First-principles data

Compound & Symmetry & Case & Method & Remark & Surface energy per unit area [J/m^2] \\
\hline
PbSbO2Br & I4mm, No. 107 & (1 0 0) facet, 7.9 Å thick film & MACE-MPA-0 (machine-learned potential) & - & 0.29 \\
Zn6SeTe5 & C2 & (100) surface, 12.7 Å film & PW91 & doubtful: it includes the strain energy of another functional's geometry & 0.29 \\
In2PSb & P3m1, No. 156 & (11-20) facet, 4.4 Å thick film & PET-OMAD-S (machine-learned potential) & - & 0.39 \\
GeSiO4 & Cmmm, No. 65 & (1 0 0) facet, 6.1 Å thick film & PBEsol & - & 1.00 \\
GaInNAs & R3m, No. 160 & (11-20) facet, 7.4 Å thick film & PW91 & doubtful: it includes the strain energy of another functional's geometry & 0.51 \\
AlZnScO4 & R3m, No. 160 & (11-20) facet, 6.5 Å thick film & PBE & doubtful: it includes the strain energy of another functional's geometry & 0.22 \\
CoFe4 & R-3m, No. 166 & (0001) facet, 4.1 Å thick film & MEAM (force field) & - & 2.81 \\
NiPtGe2 & Pmc21, No. 26 & (0 1 0) facet, 6.1 Å thick film & PBE & - & 1.53 \\
Cs3BrI2 & P4/mmm, No. 123 & (1 1 0) facet, 12.5 Å thick film & LDA & doubtful: it includes the strain energy of another functional's geometry & 0.19 \\
ZnMgSSe & P3m1, No. 156 & (11-20) facet, 12.1 Å thick film & r2SCAN & - & 0.39 \\
PaSO & F-43m & (110) surface, 6.3 Å film & PBEsol & - & 0.37 \\
ScInNP & R3m, No. 160 & (11-20) facet, 5.6 Å thick film & PET-MAD-S 1.6+D3(BJ) (machine-learned potential) & - & 1.06 \\
PdHfSi & Pnma, No. 62 & (0 0 1) facet, 11.3 Å thick film & PBEsol & - & 2.62 \\
fluorite-type cobalt disilicide & Fm-3m, No. 225 & (1 1 1) facet, 18.4 Å thick film & PET-OMat-S (machine-learned potential) & - & 1.27 \\
MoHfN2 & P-6m2, No. 187 & (11-20) facet, 7.3 Å thick film & MACE-MPA-0 (machine-learned potential) & - & 1.22 \\
Hf2S & P63/mmc & (10-10) surface, 11.7 Å film & PBE & - & 2.04 \\